{"compound": "InN", "space_group": "P6₃mc, hexagonal", "system": "shear displacement of 1/3[1̄21̄0] across the (101̄0) slip plane, interlayer gap 2.03 Å at the cut, equibiaxial tensile strain of 2% within the slip plane", "method": "DFT (r2SCAN)", "remark": "not checked against measurements", "unstable stacking fault energy γ_usf with relaxation only normal to the slip plane [mJ/m²]": 1653, "fraction of the full slip at which the generalized stacking fault energy peaks, relaxed only along the normal": 0.5, "peak restoring shear stress from the GSFE curve, normal-only relaxation [GPa]": 15.11}
{"compound": "oxygen vacancy in amorphous In–Zn–O (In:Zn = 1:3)", "system": "O environment 2In + 2Zn, 6-site mean", "method": "hybrid DFT (HSE06)", "remark": "a learned potential made the glass; not checked against measurements; the RPA puts such levels lower in energy; leaves out sites that trap nothing; some of its traps are shallow in r2SCAN, and may ionise in a larger cell", "E_CBM − ε(+2/0), with any energy-lowering hop made in each charge state [eV]": -0.22}
{"compound": "methylated amorphous SiO₂ with 2.8 Si-CH₃/nm² and 1.4 OH/nm² (model of SiOCH)", "system": "full inhibitor layer of HCOOH (bound by HCOOH + OH* → CHO2* + H2O), 1.45 nm² supercell, coverage of 1.4 molecules/nm²", "method": "optB88-vdW//r²SCAN+rVV10", "remark": "r2SCAN+rVV10 missed its lab check on layers' densities and losses; another form might fill its gaps; one patch of a glass that a learned potential made; the full layer is unfavourable at 200 °C and 100 Pa; the slab may have a lower form", "mean ΔEr per molecule [eV]": 0.27, "ΔEr of re-attaching the weakest-held molecule [eV]": 0.49}
{"compound": "otherwise H-saturated Ge(110)", "system": "reaction Br* + H* → HBr(g) (recombinative desorption) at two bonded surface atoms (Ge-Br and Sn-H), 1.36 nm² simulation cell", "method": "rev-vdW-DF2//r²SCAN+rVV10", "remark": "r2SCAN+rVV10 missed its lab check on barriers", "activation energy [eV]": 1.40, "ΔE‡_rev (adsorbed products) [eV]": 0.23, "effective energy barrier including the desorption step (largest climb from any state to any later state) [eV]": 1.41}
{"compound": "O⁻ + OH⁺ ion-pair channel of gas-phase HO₂ under electron impact", "system": "parent molecule: hydroperoxyl radical", "method": "r²SCAN-D4//ωB97X-D3(BJ)", "remark": "not checked against measurements", "thermodynamic threshold energy at 0 K [eV]": 14.45}
{"compound": "aqueous reaction [B(OH)₃-OH]⁻ + HF (B-O bond cleavage)", "system": "3 more waters included explicitly, 1 mol dm⁻³ etchant, proceeds dissociatively", "method": "ωB97M-V/C-PCM//B3LYP-D4", "remark": "this method missed its lab check", "largest free energy barrier at 25 °C measured from the reactants or any preceding minimum [kJ mol⁻¹]": 31.1, "log10 of the Eyring rate constant per bond (s⁻¹) at 25 °C and 1 M etchant": 7.3}
{"compound": "an isolated pair of neutral Co and I atoms", "system": "lowest electronic state found, relative to the separate atoms", "method": "scalar-relativistic r²SCAN", "remark": "not checked against measurements; r2SCAN's free Co atom has a configuration that isn't the lowest in CCSD(T)", "interatomic potential at 1 Å [eV]": 156.9, "interatomic potential at 1.1 Å [eV]": 97.78, "interatomic potential at 1.2 Å [eV]": 62.94, "interatomic potential at 1.3 Å [eV]": 39.94, "interatomic potential at 1.4 Å [eV]": 24.85, "interatomic potential at 1.5 Å [eV]": 15.06}
{"compound": "MoO₂(NH₂)Cl/β-Mo₂N(001) (mixed Mo/N termination)", "method": "rev-vdW-DF2", "remark": "this method missed its lab check", "formation energy E_f with respect to solid molybdenum and gaseous HCl, NH₃, H₂O and H₂ [eV]": -5.50}
{"compound": "otherwise hydrogen-covered (0001̄) face of 4H-SiC with bilayer steps", "system": "reaction NH3(g) → NH2* + H* (dissociative adsorption; NH2 goes to the Si atom and H to the C atom) at an atom of a step's edge and a top atom bonded to it (bare Si and bare C), 2.62 nm² simulation cell", "method": "transition-state theory on r²SCAN+rVV10", "remark": "this method missed its lab check on barriers", "log10 r (r in s⁻¹ per free site), from the gas phase at 1 Torr and 1600 °C": 4.7, "log10 k_ads→TS (k in s⁻¹) at 1100 °C": 11.4, "log10 k_ads→TS (k in s⁻¹) at 1350 °C": 11.6, "log10 k_ads→TS (k in s⁻¹) at 1600 °C": 11.8}
{"compound": "amorphous Ta2O5 with 4.7 OH per nm²", "system": "reaction O-H* + Ru(EtCp)2 → O-Ru(EtCp)* + EtCpH (Ru(EtCp)2 = bis(ethylcyclopentadienyl)ruthenium), 1.27 nm² cell, gas at 10 Pa", "method": "transition-state theory on r²SCAN+rVV10", "remark": "this method missed its lab check on sticking probabilities; one patch of a glass that a learned potential made; the slab has a lower form", "Arrhenius activation energy of the reaction from the adsorbed state at 250 °C [eV]": 1.51, "log10 of the pre-exponential factor for the reaction from the adsorbed state in s⁻¹ at 250 °C": 11.5, "lg(k/s⁻¹) for the reaction starting from the adsorbed state, 250 °C": -3.0, "log10 kr (reverse reaction, kr in s⁻¹) at 250 °C": 10.9, "log10 of the reaction probability per impingement at T = 250 °C": -8.6}
{"compound": "β-Si₃N₄", "space_group": "P6₃/m, hexagonal", "system": "O in an interstitial position (Oᵢ), minimum-energy configuration at every charge state", "method": "hybrid DFT (HSE06)", "remark": "the supercell may bias an open shell's anisotropy; not checked against measurements", "E_f(strained) − E_f(unstrained) for q = +1 at EF = E_VBM, hydrostatic ΔV/V0 = +1.5% [meV]": -250, "E_form(ε_biax = +2%) − E_form(ε_biax = 0), (001) plane, q = +1, EF = EV [meV]": -791, "E_form(ε = +1%) − E_form(ε = 0), uniaxial σ ∥ [100], q = +1, EF = EV, lowest-energy orientation [meV]": -167}
{"compound": "Mo(110)-(2×1) with 0.5 ML of O in threefold hollow sites", "system": "surface Mo atom (bonded to O and 10 Mo, and to Cl of the adsorbate; 1.1 Å below the adsorbate-free surface's top heavy atom; one of 2 alike) beside reacted SiMe3Cl (split into C3H9Si (on O) and Cl (on Mo)), at a coverage of 0.89/nm²", "method": "PBEsol ΔSCF on r²SCAN+rVV10 geometries", "remark": "its lab check passed, but had no case like this; other products may be lower", "Mo 3d5/2 core-electron binding energy (CEBE) from EF on a scale anchored to one measured line [eV]": 228.00, "Mo 3d5/2 binding energy shift relative to the substrate peak [eV]": 0.11}
{"compound": "amorphous Ga2O3", "system": "Ga atom (neighbours O at 1.87, 1.88 and 1.97 Å; H at 1.57 Å; nearest metal Ga at 3.07 Å; 1.57 Å from the defect) at interstitial H (charge -1; as H on metal; nearest metals Ga at 1.6 Å, Ga at 2.2 Å, Ga at 2.5 Å, Ga at 2.6 Å and Ga at 3.2 Å)", "method": "r²SCAN ΔSCF", "remark": "not checked against measurements; a learned potential made the glass; usually not the lowest form at this charge; includes a lasting rearrangement of the glass; without the cell's charged background, about 0.2 eV higher per unit of positive charge", "gallium 2p core-level binding energy minus its mean value in the film without defects [eV]": 0.12}
{"compound": "gas-phase reaction MoPhCl5 → MoCl5 + Ph", "method": "PBE0-D3(BJ)", "Mo-C bond length to the leaving ligand in the reactant [angstrom]": 2.113, "Wiberg-Mayer bond order to the leaving group (total)": 0.85, "relaxed force constant of the cleaved bond, before cleavage [N/m]": 126, "sum of Bader atomic charges over the leaving ligand in the reactant [e]": -0.06, "electronic bond dissociation energy without fragment relaxation [kJ mol⁻¹]": 185}
{"compound": "surface reaction AlH₃I* + TiI₃* → TiHI₃* + AlH₂I* on the Al-terminated γ-TiAl(110) surface", "method": "RPBE//rev-vdW-DF2", "remark": "a bond is so stretched that an adsorbate may be little more than its pieces; the saddle is only one stage's, and another may be higher; DFT didn't follow the whole path", "reaction barrier referenced to the separately adsorbed reactants [eV]": 0.54}
{"compound": "single gas-phase pair of neutral Si and Sn atoms", "system": "lowest-energy electronic solution found", "method": "scalar-relativistic r²SCAN", "HOMO eigenvalue at an interatomic distance of 0.25 Å [eV]": -5.83, "HOMO eigenvalue at an interatomic distance of 0.3 Å [eV]": -7.10, "HOMO eigenvalue at an interatomic distance of 0.35 Å [eV]": -4.08, "HOMO eigenvalue at an interatomic distance of 0.4 Å [eV]": -1.12, "HOMO eigenvalue at an interatomic distance of 0.5 Å [eV]": -2.03, "HOMO eigenvalue at an interatomic distance of 0.6 Å [eV]": -2.53}
{"compound": "gas-phase dissociative electron attachment e⁻ + AlCl2(OiPr) → AlCl(OiPr)⁻ + Cl", "method": "ωB97M-V//ωB97X-D3(BJ)", "remark": "not checked against measurements", "thermodynamic threshold energy at 0 K [eV]": 3.03}
{"compound": "TiF₅(H₂O)²⁻ (aq)", "system": "S = 1/2 state in an octahedral environment", "method": "ωB97M-V/SMD//B3LYP-D4 with no outer waters", "IAO partial charge of Ti [e]": 1.44, "mean IAO partial charge on the F ligands [e]": -0.71, "net IAO charge on the coordinated water molecule [e]": 0.11, "intrinsic atomic orbital (IAO) charge of the most positive hydrogen [e]": 0.424, "Nα − Nβ on Ti": 0.94}
{"compound": "bond-cleaving attack of water, assisted by H₃PO₄, on the Si–O bond of the SiON cluster model Si(NHSiH₃)₂(OH)-OSiH₃ in the aqueous phase", "system": "associative pathway, 3 additional explicit waters, etchant concentration 1 mol/L", "method": "ωB97M-V/SMD//B3LYP-D4", "remark": "this method missed its lab check; the change with temperature is unreliable", "largest free energy barrier at 80 °C measured from the reactants or any preceding minimum [kJ mol⁻¹]": 77.9, "log10 of the Eyring rate constant per bond (s⁻¹) at 80 °C and 1 M etchant": 1.3, "largest free energy barrier at 160 °C measured from the reactants or any preceding minimum [kJ mol⁻¹]": 96.4, "log10 of the Eyring rate constant per bond (s⁻¹) at 160 °C and 1 M etchant": 1.3}
{"compound": "IrF6 adsorbed on Ir(211)", "method": "rev-vdW-DF2", "remark": "this method missed its lab check on binding energies; some starts fell apart, so it may be short-lived", "ΔG of adsorption at 200 °C and a pressure of 10 Pa, harmonic adsorbate model [eV]": -1.67, "ΔG of adsorption at 300 °C and a pressure of 10 Pa, harmonic adsorbate model [eV]": -1.42, "ΔG of adsorption at 400 °C and a pressure of 10 Pa, harmonic adsorbate model [eV]": -1.18}
{"compound": "substitutional S on Ni sites at the (111) twin boundary of MnP-type NiSi", "system": "X_Ni substitutional at the GB, distance to GB plane 2.2 Å, one X atom per 1.14 nm²", "method": "DFT (r2SCAN)", "remark": "not checked against measurements", "energy of the segregated solute minus that of the solute on a substitutional site in bulk NiSi [eV]": -0.49}
{"compound": "gaseous TiF3(NH2)", "system": "name: amidotrifluorotitanium", "method": "binary-encounter-Bethe (BEB) theory on Hartree-Fock orbitals with an ωB97M-V threshold", "remark": "not checked against measurements; Hartree-Fock's electronic state may differ from DFT's", "maximum total ionisation cross section by electron impact [Å²]": 7.81, "electron energy at the ionization cross section maximum [eV]": 110}
{"compound": "substitutional Mg_Zr defect at the (010) 180° domain wall of Pca2_1 ZrO₂", "system": "locally Pbca wall with tetragonal-mode reversal but no polar-layer shift, one q = -2 defect per 54 Å² of wall, located at (0, 0, 0) in the non-polar parent cell", "method": "r²SCAN+rVV10", "remark": "not checked against measurements; uncorrected for its images' field, which can attract the wall", "defect binding energy at the domain wall, where positive values favor binding [eV]": 0.039, "absolute value of the defect energy difference between the two domains [eV]": 0.001}
{"compound": "COH adsorbed on W(110)", "method": "optB88-vdW//rev-vdW-DF2", "remark": "the same calculation in rev-vdW-DF2 missed its lab check", "formation energy w.r.t. CH₄(g) + H₂O(g) + H₂(g) [eV]": 0.70}
{"compound": "adsorbed Si₂Cl₆ on bare Ru(0001)", "system": "molecular adsorption, coverage 0.99 nm⁻²", "method": "r²SCAN+rVV10", "remark": "at best metastable, as a reacted form is lower in r2SCAN+rVV10", "shortest bond from adsorbate Cl to surface Ru [angstrom]": 2.61, "largest-magnitude change in Si-Si bond length on adsorption (signed) [angstrom]": 0.044, "maximum adsorption-induced Si–Cl bond length change [angstrom]": 0.037}
{"compound": "complexation equilibrium [Ag(H₂O)₅]⁺ + C₃H₃N₂⁻ ⇄ [Ag(C₃H₄N₂)(OH)] + 4 H₂O in water", "system": "ligand, in any protonation state: pyrazole", "method": "DLPNO-CCSD(T)/CBS//B3LYP-D4 plus ωB97M-V/SMD solvation with no outer waters", "remark": "the same calculation in ωB97M-V/SMD missed its lab check; the method's mean absolute error on like measurements is 9.5 log units; a structure keeps a stray imaginary mode", "log10 of the association constant at 25 °C": 17.3}
{"compound": "VSi₂", "space_group": "P6₂22, hexagonal", "system": "H in an interstitial position (Hᵢ), another low-lying configuration, hydrogen surrounded by 2 vanadium and 2 silicon atoms, 1.62 Å from the nearest silicon position in the pristine host", "method": "DFT (r2SCAN)", "minimum H-V distance [angstrom]": 1.73, "minimum H-Si distance [angstrom]": 1.75}
{"compound": "TiSi", "space_group": "Pnma, orthorhombic", "system": "(111) facet, outer planes as cut: Ti/Ti/Si/Ti at depths of 0.0/0.3/0.5/0.7 Å, axes: 6.5 × 3.6 × 5.0 Å", "method": "rev-vdW-DF2", "remark": "not checked against measurements", "E_surf (at mid-range chemical potentials) [J m⁻²]": 2.86, "E_surf (Si-poor limit) [J m⁻²]": 2.78, "E_surf (Si-rich limit) [J m⁻²]": 2.94}
{"compound": "Li₃Pd", "space_group": "Fm3̄m, cubic", "system": "cell and coordinates from the r²SCAN meta-GGA", "method": "LAK", "Fermi velocity averaged over the Fermi surface [×10⁵ m/s]": 9.37}
{"compound": "additional N atom in a-MoN", "system": "one simulation box, energy maximum along the lowest-barrier percolating route, surrounded by Mo at 1.86, 2.03 and 2.26 Å", "method": "DFT (r2SCAN)", "remark": "a learned potential made the glass; no mode is imaginary here, as the unstable one also moves the host", "ν_min of the three N modes (host fixed) [cm^-1]": 148, "rigid-host ν_vib(N) for the middle of the three modes [cm^-1]": 480, "vibration frequency of the stiffest of the three nitrogen modes in a static host [cm^-1]": 732}
{"compound": "gas-phase fragmentation of the AlH(OH)₂⁻ anion to Al(OH)₂⁻ and atomic hydrogen", "method": "ωB97M-V//ωB97X-D3(BJ)", "remark": "not checked against measurements; the ion is at best metastable", "fragmentation energy at 0 K [eV]": 2.08}
{"compound": "an isolated pair of neutral Ti and Hf atoms", "system": "lowest electronic state found", "method": "scalar-relativistic r²SCAN", "E(next) − E(lowest) for the electron configurations found at R = 0.8 Å [eV]": 0.35, "E(next) − E(lowest) for the electron configurations found at R = 0.9 Å [eV]": 0.96, "E(next) − E(lowest) for the electron configurations found at R = 1 Å [eV]": 0.99, "E(next) − E(lowest) for the electron configurations found at R = 1.1 Å [eV]": 0.27, "E(next) − E(lowest) for the electron configurations found at R = 1.3 Å [eV]": 0.48, "E(next) − E(lowest) for the electron configurations found at R = 1.4 Å [eV]": 0.47}